First-principles data

vdW-DF2 run on tetragonal AgInSe2 [#84] finished: calculated lowest direct bandgap = 2.466 eV [measured: AgInSe2 (chalcopyrite, I-42d): band gap = 1.24 eV (300 K)]
TASK run on monoclinic As2TeSeBr2 [#6] finished: calculated lowest direct bandgap = 1.337 eV
DD-RSH-CAM run on monoclinic Al8C2S7O [#8], ε_biax = -0.75% in the (010) plane finished: calculated lowest direct bandgap = 3.598 eV
HSE06+D3 run on trigonal Ga7AlTe2Se6 [#156], at 2 GPa finished: calculated lowest direct bandgap = 1.603 eV
GW (G0W0@r²SCAN) run on Ca5S4Se [C2/m] finished: calculated lowest direct bandgap = 4.717 eV
GGA-PBEsol run on orthorhombic Al4CO4 [#36], +1.5% axial strain along [001] at fixed cross-section finished: calculated lowest direct bandgap = 3.784 eV
HSE06 run on hexagonal ScF3 [#194], cell parameters taken from YF3 finished: calculated lowest direct bandgap = 6.376 eV, mh* (harmonic average over directions) = 2.666 m_e
GW (G0W0@HSE06) run on rhombohedral Mg3Ga2O6 [#160], cell parameters taken from Mg3In2O6 finished: calculated lowest direct bandgap = 3.882 eV